PBEsol on HSE06 geometries predicts that the Ta_Hf-H_i associate in ferroelectric orthorhombic HfO2 (charge -1, spin 1/2, about C1 symmetry, nucleus: Ta with 1 H at 1.82 Å and 7 O at 2.02 to 2.73 Å, part of the defect and with the most spin) (remark: the electron may be partly the host's own) has an integrated spin magnetization in the atom's Voronoi volume of 0.574 electrons.
r²SCAN on HSE06 geometries gives a Sc_Si center in 4H-SiC [P6_3mc] (4H polytype, charge 0, spin 1/2, on the quasi-cubic site of Si, about Cs symmetry, nucleus: C with 4 Si at 1.87 to 1.89 Å, 2.95 Å from the atom with the most spin, mean of 2 alike) an integrated spin magnetization in the atom's Voronoi volume of 0.017 electrons.